DFT results

bare monoclinic HfO2(-111), reaction Hf(NEtMe)4 → Hf(NEtMe)3* + NEtMe* (dissociative adsorption), 1.31 nm² cell / r2SCAN+rVV10 (remark: crowded by its periodic images; the saddle covers only a later part of the step) / TS distance between the Hf and O atoms that become bonded 1.94 Å / TS distance between the N and Hf atoms that become bonded 2.17 Å / d(Hf–N) at the TS (bond cleaved) 3.11 Å / lower bound on the imaginary frequency of the transition state 43 cm-1
amorphous Al2O3 with 7.2 OH per nm², reaction HfCp(OMe)3 → Hf(C5H5)(OMe)2* + OMe* (HfCp(OMe)3 = (cyclopentadienyl)trimethoxohafnium), 1.11 nm² cell / r2SCAN+rVV10 (remark: crowded by its periodic images; one patch of a glass that a learned potential made; the slab has a lower form) / Hf–O separation at the saddle point for the bond that forms 2.35 Å / O–Al separation at the saddle point for the bond that forms 1.79 Å / d_TS(Hf–O) of the bond cleaved in the reaction 2.86 Å / lower bound on the imaginary frequency of the transition state 36 cm-1
amorphous Ta2O5 with 4.7 OH per nm², reaction Hf(OtBu)4 → Hf(OtBu)3* + OtBu* (Hf(OtBu)4 = tetrakis(tert-butoxo)hafnium), 1.27 nm² cell / r2SCAN+rVV10 (remark: crowded by its periodic images; one patch of a glass that a learned potential made; the slab has a lower form) / Hf–O separation at the saddle point for the bond that forms 2.36 Å / O–Ta separation at the saddle point for the bond that forms 1.98 Å / d_TS(Hf–O) of the bond cleaved in the reaction 2.82 Å / lower bound on the imaginary frequency of the transition state 67 cm-1